Al(N(CH₃)₂)2Cl(ads) on aluminum/nickel-terminated NiAl(110) / detailed balance with unit sticking on RPBE//rev-vdW-DF2 (remark: the same calculation in rev-vdW-DF2 missed its lab check on binding energies) / log10 of the desorption rate constant in s⁻¹ (200 °C) 9.6 / log10 of the desorption rate constant in s⁻¹ (300 °C) 11.4 / log10 of the desorption rate constant in s⁻¹ (400 °C) 12.6
free-standing (112) slab of tetragonal (P42/nmc) Hf₀.₅Zr₀.₅O₂ with 8 cation layers, 3.6 x 3.6 x 5.2 Å reference cell for hkl, interleaved Hf and Zr planes, top and bottom surfaces each with 3 HF adsorbed per 37 Å² cell / r2SCAN+rVV10 (remark: not checked against measurements; it may have no barrier to the lower form; only metastable) / effective coordination number in cation layer 1 (counted from the surface, mean of both faces) 6.5 / effective coordination number in cation layer 2 (counted from the surface, mean of both faces) 5.9 / effective coordination number in cation layer 3 (counted from the surface, mean of both faces) 6.5 / effective coordination number in cation layer 4 (counted from the surface, mean of both faces) 6.4
Ru(MeCp)2 adsorbed on Ru(0001) / rev-vdW-DF2 (remark: this method missed its lab check on binding energies) / harmonic free energy of adsorption at 10 Pa (200 °C) -0.01 eV / harmonic free energy of adsorption at 10 Pa (300 °C) 0.26 eV / harmonic free energy of adsorption at 10 Pa (400 °C) 0.52 eV
reaction ZrCl4* → ZrCl3* + Cl* on Si-terminated ZrSi2(021) (axes c < a < b) / rev-vdW-DF2 (remark: the barrier may be too low, as DFT didn't follow the whole path) / Zr-Cl distance in the transition state (breaking bond) 3.19 Å / magnitude of the transition state's imaginary frequency (rigid slab) 18 cm-1 / net Bader charge on the adsorbate in the transition state -0.63 e / zero-point correction to the forward barrier -0.01 eV
Ba-doped SrTiO₃ perovskite (2 Ba replacing Sr per 8 f.u.), disorder modeled by one quasirandom supercell at zero stress / DFT (LDA) (remark: not checked against measurements) / energy relative to 0.75 perovskite SrTiO3 + 0.25 perovskite BaTiO3 14.8 meV per formula unit
vacancy-containing HfO₂, antipolar o-phase (Pbca), 4.69% of O lattice sites unoccupied without compensation, no applied stress or strain, modeled with a Hf₃₂O₆₁ cell / r2SCAN+rVV10 (remark: not checked against measurements) / energy relative to the polar Pca21 phase -19.7 meV per formula unit
dissociation of adsorbed AlClI into adsorbed AlI and Cl on the Al/Rh-terminated RhAl(110) surface / harmonic transition-state theory on r2SCAN+rVV10//rev-vdW-DF2 (remark: the same calculation in rev-vdW-DF2 missed its lab check on barriers; a lower path, on which other bonds change too, may exist) / log10 of the backward rate constant in s⁻¹ (300 °C, per site at unit coverages) 8.4
(110) surface of germanium with every outermost atom terminated by a single hydrogen atom, etch step (*Ge)(*GeH)2GeH + MeOH(g) → (*Ge)(*GeH)2Ge(OCH3) + H2(g) (MeOH replacing H), 1.36 nm² supercell / rev-vdW-DF2//r2SCAN+rVV10 (remark: not checked against measurements) / adsorption energy before reaction (negative if bound) -0.22 eV / reaction energy (from the separated reactants to the separated products) -0.23 eV / reaction energy (from the separated reactants to the adsorbed products, before desorption) -0.27 eV / desorption energy of the gaseous product 0.04 eV
NH₃ adsorbate on a Ni/Si-terminated NiSi(010) slab (bulk axes b < a < c) / optB88-vdW//rev-vdW-DF2 (remark: the same calculation in rev-vdW-DF2 missed its lab check) / adsorption energy (negative if bound) -1.07 eV
NiCl2(10-14), reaction Ni* + 2 Cl* + PMe3(g) → Ni vacancy + NiCl2(PMe3)(g) at a top Ni atom (originally bonded to 5 Cl), 1.44 nm² cell / RPBE//r2SCAN+rVV10 (remark: not checked against measurements; a structure isn't fully relaxed; another spin state is close in energy) / overall reaction energy per atom removed 0.01 eV
hydroxylated α-Al2O3(0001), with 15.3 bridging OH per nm², B atom (in BCl2; bonded to 2 Cl, and to O of the surface) of the adsorbed product of the step O-H* + BCl3 → O-BCl2* + HCl, coverage 0.73 per nm² / r2SCAN ΔSCF on r2SCAN+rVV10 geometries (remark: not checked against measurements; the product may have lower forms) / initial-state part of the B 1s shift (relative to B bonded to 3 Cl in gaseous BCl3) -1.65 eV
monoclinic HfO2 (P21/c), B on O's site, on the 4e site with 3 Hf + 1 O neighbours at a mean 2.19 Å / r2SCAN with HSE06 band edges (remark: the host's gap may be too narrow) / transition level above valence band (+3/+1) 3.54 eV / transition level below conduction band (+3/+1) 2.15 eV